Computed values

When a Zn atom (neighbours O at 1.91, 1.93 and 2.00 Å; nearest metal Zn at 2.78 Å; 2.27 Å from the defect) at an O vacancy holding one H (charge 0; as H on metal; the missing O was bonded to 1 In and 2 Zn; nearest metals Zn at 1.6 Å, In at 2.1 Å, Zn at 2.3 Å, In at 2.9 Å and Zn at 3.4 Å) in amorphous In-Zn-O with In:Zn = 1:1 is calculated with HSE06 on r²SCAN geometries (remark: not checked against measurements; a learned potential made the glass; the isotropic part lacks core polarization; this form is never the stable one in HSE06), the isotropic ⁶⁷Zn hyperfine coupling is 102 MHz, the principal ⁶⁷Zn hyperfine value (smallest in size) is 93.0 MHz, the principal ⁶⁷Zn hyperfine value (middle in size) is 96.0 MHz and the principal ⁶⁷Zn hyperfine value (largest in size) is 117 MHz.

We ran r2SCAN on a Zn atom (neighbours O at 1.90, 1.93 and 1.94 Å; nearest metal In at 2.75 Å; 1.9 Å from the defect) at an O vacancy holding one H (charge 0; as H on metal; the missing O was bonded to 2 In and 2 Zn; nearest metals Zn at 1.9 Å, In at 2.0 Å, In at 2.0 Å, Zn at 2.3 Å and Zn at 3.1 Å) in amorphous multicomponent oxide with In, Ga and Zn cations in a mole ratio of 5:1:6 (remark: not checked against measurements; a learned potential made the glass; it may ionize in a larger cell; the isotropic part lacks core polarization; this form is never the stable one in HSE06) and found that its isotropic ⁶⁷Zn hyperfine coupling is 143 MHz, its principal ⁶⁷Zn hyperfine value (smallest in size) is 134 MHz, its principal ⁶⁷Zn hyperfine value (middle in size) is 135 MHz and its principal ⁶⁷Zn hyperfine value (largest in size) is 161 MHz.